First-principles data

We ran PBE+U on K3YMn2O6 (space group Pnnm, #58) and found that its largest local spin magnetic moment μ_spin is 3.690 μ_B. We ran GGA-PBEsol on rutile TiO2 and found that its B0 is 227 GPa. In the lab, TiO2 (P42/mnm) shows a bulk modulus of 210.6 GPa (rutile, 298 K, Reuss value from single-crystal elastic constants). We ran optB88-vdW on NbMo3S3Se2Te3 (space group Pm, #6) and found that its calculated band gap Eg is 0.00 eV. We ran GGA-PBEsol on Cs2ClBr (space group P4/mmm) (-3% biaxial strain in the (001) plane) and found that its V/N is 34.4 Å³/atom. We ran rigid-ion Morse (force field) on ordered Ge0.75Si0.25O2 (space group C2/m, #12) (shear strain of +2.25% between the [100] and [010] directions) and found that its E_strained − E_unstrained is 2.317 meV/atom and its shear component of the stress tensor is 3.615 GPa. We ran GGA-PBEsol on Ni7Si4 (space group P-6m2, #187) ((0001)-plane biaxial strain: -0.5%) and found that its cell parameter a is 3.802 Å, its unit-cell parameter c is 9.728 Å, its calculated density is 7.133 g/cm3, its mean NN distance is 2.285 Å, its min. Si–1NN distance is 2.195 Å and its longest Si–neighbour distance in the first coordination sphere is 2.520 Å. When ordered SnS1.6Se0.4 (space group P-3m1, #164) (P-3m1 chemical order, 20% hetero-pairs) is calculated with DFT-LDA, the average electron effective mass is 0.34 m₀. When Li3PSeS3 (space group Ama2, #40) is calculated with GGA-PBE, the V/N is 20.7 Å³/atom.